At the r²SCAN level, BeCN2(010) surface (Pc, #7) shows a surface energy γ of 1.93 J/m2. Experimentally, Cs2MoCl6 (Fm-3m) has a formation enthalpy of -1512 kJ/mol (single crystal, 298 K). According to r²SCAN+U+rVV10, Cs2MoCl6 (Fm-3m) has a heat of formation of -1.76 eV/atom. At the r²SCAN level, W3IrC2 (P-6m2, #187) shows an atomic volume of 12.0 Å3/atom. At the SCAN level, perovskite CaTcO3 shows a theoretical density of 5.36 g/cc. According to r²SCAN+rVV10, ordered CrSeI0.5Br0.5(001) surface (Imm2, #44) has a surface energy γ of 0.38 J/m2. According to r²SCAN, Ba2Fe3IrAs4 (Ibam, #72) has an atomic volume of 21.3 Å3/atom. According to r²SCAN, LiMn2Ga (Fm-3m, #225) has a theoretical density of 5.40 g/cc, an energy relative to the most stable decomposition products of 6 meV/atom, a crystal binding energy relative to isolated atoms of 2.92 eV/atom and a DOS(EF) of 0.16 per eV per atom. According to r²SCAN, Sr2RhSe3F (Pc) has a net spin moment of 0.00 μB/atom. According to r²SCAN, Ta3Ni2Ga (C2/m, #12) has a theoretical density of 13.89 g/cc, an energy relative to the most stable decomposition products of 8 meV/atom, a crystal binding energy relative to isolated atoms of 6.32 eV/atom and a DOS(EF) of 0.62 per eV per atom. According to r²SCAN, InTa3N6 (Ia-3, #206) has a theoretical direct gap Eg^dir of 0.71 eV. At the r²SCAN+rVV10 level, BiScSe3 (Pnma) shows a theoretical direct gap Eg^dir of 1.43 eV. According to r²SCANh, Y3Si5ON9 (Pbcm, #57) has a heat of formation of -1.79 eV/atom.